Computed values

formula; system; theory; remark; energy relative to the mean of the two neighbouring charge states (positive if this form is never stable) [eV]
low-density a-InGaZnO₄ model with ρ = 4.75 g·cm⁻³; "O vacancy holding one H (charge 0; as H on metal; the missing O was bonded to 1 In and 3 Zn; nearest metals Zn at 1.8 Å, Zn at 1.9 Å, In at 2.1 Å, Zn at 2.3 Å and Zn at 3.4 Å)"; HSE06 hybrid DFT; "not checked against measurements; a learned potential made the glass; a separate and much higher structure than the next lower charge's"; 1.73